Relaxed structures from a DFT study of the gas-phase protolysis Mo(CH2CHCH2)Cp(CO)2 + (CH3)3CNH2 → Mo((CH3)3CNH)Cp(CO)2 + CH3CHCH2

They can include metastable forms and fragments. Learned potentials proposed many of the starting structures.

A free molecule (11 C, 15 H, 1 Mo, 1 N and 2 O atoms, singlet), relaxed in ωB97X-D3(BJ):
30
pbc="F F F"
Mo 1.024 0.135 -0.675
C -0.693 0.844 2.338
H 0.165 0.282 2.735
H -1.348 1.116 3.18
H -0.319 1.773 1.886
C -1.472 0.001 1.33
C -1.999 -1.266 2.02
H -2.67 -1.01 2.855
H -1.163 -1.864 2.416
H -2.567 -1.892 1.312
C -2.64 0.815 0.753
H -3.337 1.124 1.549
H -3.204 0.222 0.015
H -2.259 1.717 0.25
N -0.605 -0.413 0.211
H -1.076 -1.182 -0.265
C 1.415 -1.819 -2.006
H 1.115 -2.814 -1.676
C 2.657 -1.177 -1.7
H 3.477 -1.619 -1.135
C 2.668 0.097 -2.336
H 3.49 0.811 -2.335
C 1.403 0.27 -2.969
H 1.09 1.136 -3.551
C 0.645 -0.93 -2.787
H -0.359 -1.112 -3.171
C 2.159 0.585 0.851
O 2.852 0.898 1.719
C 0.815 2.063 -0.471
O 0.736 3.209 -0.344
